PBEsol predicts that Cu in an interstitial position (Cu_{i}) in 4H-carborundum (P6_3mc) (lowest-energy structure on the migration pathway) (remark: a rival form or path lies close; not checked against measurements) has a relaxation volume (charge +1, Fermi level at the valence band top) of 10.2 Å³ and a relaxation volume (charge +1, Fermi level at the conduction band bottom) of 10.4 Å³.